Calculated properties

Within GGA-PBE, orthorhombic ErTi<sub>2</sub>Fe<sub>3</sub>Ge<sub>3</sub> (Ima2) is found to have a ΔH<sub>f</sub> of -0.49 eV per atom. Within LDA, ThIrCd (P-62m) (remark: doubtful: it includes the strain energy of another functional's geometry) is found to have a ΔH<sub>f</sub> of -0.58 eV per atom. Within GGA-PBE, LaNbO4 (P-4m2) (remark: doubtful: it includes the strain energy of another functional's geometry) is found to have a ΔH<sub>f</sub> of -2.73 eV per atom. Within LDA, orthorhombic Au<sub>2</sub>ZnSnSe<sub>4</sub> (Ama2) (remark: doubtful: it includes the strain energy of another functional's geometry) is found to have a ΔH<sub>f</sub> of -0.03 eV per atom. RuCo2Ni2Si10 (R3m) was studied in GGA-PBEsol, where its ΔH<sub>f</sub> equals -0.50 eV per atom. Within PBE+U, tetragonal Cs<sub>3</sub>CoF<sub>5</sub> (P4/mbm) is found to have a ΔH<sub>f</sub> of -2.70 eV per atom. Within GGA-PBE, orthorhombic Pb<sub>2</sub>TiHfO<sub>6</sub> (Pmm2) (remark: doubtful: it includes the strain energy of another functional's geometry) is found to have a ΔH<sub>f</sub> of -2.42 eV per atom. Within MS2, trigonal Ga<sub>2</sub>PBr (P3m1) (remark: doubtful: it includes the strain energy of another functional's geometry) is found to have a ΔH<sub>f</sub> of -0.13 eV per atom. Within GGA-PBEsol, tetragonal MoFePtNi (P4mm) (remark: doubtful: it includes the strain energy of another functional's geometry) is found to have a ΔH<sub>f</sub> of -0.10 eV per atom. trigonal ordered GeS<sub>0.2</sub>Se<sub>1.8</sub> (P3m1) was studied in PBE+D3(BJ), where its ΔH<sub>f</sub> equals -0.17 eV per atom. Within GGA-PBEsol, orthorhombic Pb<sub>2</sub>GeSSe<sub>2</sub> (Immm) is found to have a ΔH<sub>f</sub> of -0.40 eV per atom. tetragonal PbTiO<sub>2</sub>S (P4/mmm) was studied in SevenNet-0 (machine-learned potential), where its ΔH<sub>f</sub> equals -1.77 eV per atom. Al2GaInO6 (R3, no. 146) was studied in GGA-PBEsol, where its ΔH<sub>f</sub> equals -2.44 eV per atom. Within rVV10, monoclinic PdSb<sub>2</sub> (C2/c) (remark: doubtful: it includes the strain energy of another functional's geometry) is found to have a ΔH<sub>f</sub> of -0.14 eV per atom. Within GGA-PBEsol, orthorhombic AlBNP (Pmm2) is found to have a ΔH<sub>f</sub> of -0.41 eV per atom. Fe2BiTiO6 (R3, no. 146) was studied in GGA-PBE, where its ΔH<sub>f</sub> equals -1.65 eV per atom.